{"compound": "V_O near the a-Al2O3/a-InGa3Zn2O8 interface", "system": "distance to interface 1 = 1.2 Å, in a-Al2O3, nearest neighbors 2 × Al, 1 × Ga", "method": "HSE06", "remark": "one site in one model; a metastable level; includes a wider rearrangement of the stack; not converged with the cell's size; this method missed its lab check", "trap energy ET − EV for the +1/0 transition, with respect to the a-InGa3Zn2O8 valence band [eV]": 2.69, "trap depth below the conduction band of amorphous InGa3Zn2O8, +1/0 transition [eV]": 0.17, "trap energy ET − EV for the +1/0 transition, with respect to the a-Al2O3 valence band [eV]": 2.41, "trap depth below the conduction band of amorphous Al2O3, +1/0 transition [eV]": 3.03}
{"compound": "V_O near the a-HfO2/a-InGa3Zn2O8 interface", "system": "distance to interface 2 = 6.3 Å, in a-InGa3Zn2O8, nearest neighbors 3 × Ga, 1 × Zn", "method": "TASK", "remark": "one site in one model; a metastable level in HSE06; the glass itself may hold the carrier; the same calculation in HSE06 missed its lab check", "trap energy ET − EV for the +1/0 transition, with respect to the a-InGa3Zn2O8 valence band [eV]": 0.67}